DFT results

1. HfO2/SiO2 on Si(001) (model 2), mean line of the regular O atoms inside the amorphous SiO2 on the channel's upper face in a stack: PBEsol on HSE06 geometries (remark: one small model of the interface) standard deviation over atoms of the initial-state O 1s shift 0.13 eV
2. hydroxylated monoclinic ZrO2(-111) with 4.5×10¹⁴ cm⁻² bridging OH groups, reaction O-Zr(NMe2)3* + H2O → O-Zr(NMe2)2(OH)* + HNMe2 (co-reactant's ligand exchange; following O-H* + Zr(NMe2)4 → O-Zr(NMe2)3* + HNMe2; the grafted Zr is bonded to two O of the surface), 1.33 nm² surface cell: transition-state theory on RPBE//r2SCAN+rVV10 (remark: r2SCAN+rVV10 missed its lab check on barriers; a higher saddle may lie on the way; the barrier may be largely the molecule's release from another site) log10 of the rate of crossing the barrier in s⁻¹ (from the gas at 1 Torr, per free site, 200 °C) -4.1, log10 of the rate of crossing the barrier in s⁻¹ (from the gas at 1 Torr, per free site, 300 °C) -3.1, log10 of the rate of crossing the barrier in s⁻¹ (from the gas at 1 Torr, per free site, 400 °C) -2.4, log10 of the rate constant of crossing the barrier in s⁻¹ (from the adsorbed state, 100 °C) -0.8, log10 of the rate constant of crossing the barrier in s⁻¹ (from the adsorbed state, 200 °C) 2.0, log10 of the rate constant of crossing the barrier in s⁻¹ (from the adsorbed state, 300 °C) 3.8
3. AlN(0001), with NH2 on three in four of the top Al atoms and NH3 on the rest, reaction N-H* + RuO4 → N-RuO3(OH)*, 1.00 nm² cell: HSE06-D3(BJ)//r2SCAN+rVV10 (remark: r2SCAN+rVV10 missed its lab check on barriers; the polar slab has an unscreened field) activation barrier (from the adsorbed state) 2.26 eV, transition-state energy (relative to the separated reactants) 1.84 eV
4. IrH(PF3)4 on Ir(111) with 5.6 preadsorbed CO per nm², surface cell area 1.61 nm²: r2SCAN+rVV10//rev-vdW-DF2 (remark: the same calculation in rev-vdW-DF2 missed its lab check on clean surfaces; an adsorbed state may be short-lived) adsorption energy (negative if bound) -0.81 eV, change in adsorption energy from the clean surface (positive if weaker) 0.15 eV
5. native oxide of tungsten, modeled as amorphous WO3 with 4.1 OH per nm², reaction O-H* + MoO2Cl2 → O-MoO2Cl* + HCl at a full inhibitor layer of acetic acid (bound by AcOH + OH* → C2H3O2* + H2O; 3.4 per nm²), less one molecule per cell,, 1.46 nm² supercell: ωB97M-V//r2SCAN+rVV10 (remark: not checked against measurements; a structure isn't fully relaxed; one patch of a glass that a learned potential made) reaction energy (from the separated reactants to the separated products) -0.09 eV
6. Mg on Ta's site in amorphous Cu50Ta50, mean over sites: RPBE on r2SCAN geometries (remark: not checked against measurements; a learned potential made the glass; only 2 sites gave a value) substitution energy (against bulk Mg and bulk Ta) 0.65 eV
7. glassy Si4O5N2, one CO molecule, guest in the most stable position of one cell, its centre 2.69 Å from the nearest atom of the empty glass, nearest guest–host pair C–O at 2.78 Å: r2SCAN+rVV10 (remark: not checked against measurements; a learned potential made the glass; for the intact gas, which may also react with the glass) solution energy (from the free gas, negative if bound) -0.15 eV, zero-point correction to the solution energy 0.04 eV
8. ligand-exchange pathway from NbCl5 + SiH2Cl2 to NbHCl4 + SiHCl3 in the gas phase: r2SCAN-D4//ωB97X-D3(BJ) (remark: not checked against measurements) reaction enthalpy at 298 K 17.4 kJ/mol